1. Nb6CN5 in P2/m: r²SCAN E_form -1.1 eV per atom
2. tetragonal NbSi3TaTi in I4mm, tetragonal: PBEsol E_form -0.3 eV per atom
3. orthorhombic I3InPb in Cmcm, orthorhombic: PET-MAD-S 1.6 (machine-learned potential) E_form -0.8 eV per atom
4. trigonal CaGaHSn in P3m1, trigonal: PBE E_form -0.4 eV per atom
5. tetragonal Se3W in P-421m, tetragonal: SCAN E_form 0.0 eV per atom
6. tetragonal Co2Ni3Si10 in I4/mmm, tetragonal: PBEsol E_form -0.5 eV per atom
7. orthorhombic O6SeW in Pmma, orthorhombic: r²SCAN (remark: doubtful: it includes the strain energy of another functional's geometry) E_form -1.1 eV per atom
8. tetragonal BaO6PbZr2 in I4mm, tetragonal: LDA (remark: doubtful: it includes the strain energy of another functional's geometry) E_form -3.2 eV per atom
9. rhombohedral GeSb2Te4 in R-3m, rhombohedral: LAK E_form 0.1 eV per atom; vs measured: formation enthalpy = -79.14 kJ/mol (layered tetradymite-like, 298 K, silver-saturated, extrapolated from 455-505 K, EMF of galvanic cells)
10. monoclinic Bi4LaMg4Na in P2/m, monoclinic: PBEsol E_form -0.5 eV per atom
11. monoclinic AlBN2 in C2/m, monoclinic: SevenNet-l3i5 (machine-learned potential) (remark: doubtful: it includes the strain energy of another functional's geometry) E_form -0.8 eV per atom
12. tetragonal B2CNi2Y in I4/mmm, tetragonal: PBEsol (remark: doubtful: it includes the strain energy of another functional's geometry) E_form -0.6 eV per atom
13. rhombohedral Li2Mn3O8V in R-3m, rhombohedral: r²SCAN (remark: doubtful: it includes the strain energy of another functional's geometry) E_form -2.3 eV per atom
14. trigonal GeSi5 in P3m1, trigonal: LDA E_form 0.0 eV per atom
15. cubic Fe3Nb in Fm-3m, cubic: SevenNet-l3i5 (machine-learned potential) E_form -0.1 eV per atom
16. trigonal CTaZr in P3m1, trigonal: SevenNet-l3i5 (machine-learned potential) E_form -0.6 eV per atom